{"formula": "AlSiO3", "sg": "P-31m, #162", "xc": "r2SCAN+D4", "harmonic average of the effective mass of holes over crystal directions [mₑ]": 0.856}
{"formula": "Ag2In2Te3S", "sg": "C2, #5", "xc": "r2SCAN", "harmonic average of the effective mass of holes over crystal directions [mₑ]": 0.185, "E_mix (ref. AgInTe2 and AgInS2, both I-42d) [meV per atom]": 15.78}
{"formula": "CsRbH2Br4", "sg": "I422", "xc": "PBEsol", "remark": "doubtful", "harmonic average of the effective mass of holes over crystal directions [mₑ]": 1.074}
{"formula": "Mg2Al3GaS4Se4", "sg": "P1, #1", "xc": "HSE06", "remark": "doubtful", "harmonic average of the effective mass of holes over crystal directions [mₑ]": 1.282}
{"formula": "HfSn2S3Se3", "sg": "R3, #146", "xc": "optPBE-vdW", "harmonic average of the effective mass of holes over crystal directions [mₑ]": 0.359}
{"formula": "Sr7CaNi2S12 (strontium calcium nickel sulfide)", "sg": "R32, #155", "xc": "optPBE-vdW", "harmonic average of the effective mass of holes over crystal directions [mₑ]": 0.723}
{"formula": "BaSiSe3", "sg": "C2/m, #12", "xc": "rev-vdW-DF2", "remark": "doubtful", "harmonic average of the effective mass of holes over crystal directions [mₑ]": 1.124}
{"formula": "Bi2S2Se", "sg": "Immm", "xc": "rev-vdW-DF2", "remark": "doubtful", "harmonic average of the effective mass of holes over crystal directions [mₑ]": 0.235}
{"formula": "Ge4SSe3", "sg": "Cmc2_1, #36", "xc": "HLE16", "harmonic average of the effective mass of holes over crystal directions [mₑ]": 0.523}
{"formula": "intermetallic K4CdBi2", "sg": "R-3m, #166", "xc": "r2SCAN+SOC", "harmonic average of the effective mass of holes over crystal directions [mₑ]": 1.458}
{"formula": "Ca3MgMo4O16", "sg": "C2", "xc": "MS2", "remark": "doubtful", "harmonic average of the effective mass of holes over crystal directions [mₑ]": 3.739}
{"formula": "InGaSe3 (indium gallium selenide)", "sg": "Cc, #9", "xc": "r2SCAN+D3(BJ)-ATM", "harmonic average of the effective mass of holes over crystal directions [mₑ]": 0.375}